When Pm-3m TbHg(110) on R-3m Ge4As2Te7(0001) is calculated with r2SCAN+rVV10 (remark: this method failed a lab check: work of separation), the interface separation energy is 1.31 J/m².